First-principles data

crystal; theory; remark; result
BL Ni2AsTe2; r2SCAN+rVV10; this method failed a lab check: work of separation; work of separation 0.378 J/m²
SrMg2As2(0001) [P-3m1] deposited on BaZnOS(001) [Cmcm]; r2SCAN+rVV10 with HSE06 band edges; -; "valence offset (film less substrate) 0.220 eV; conduction offset (film less substrate) -1.30 eV"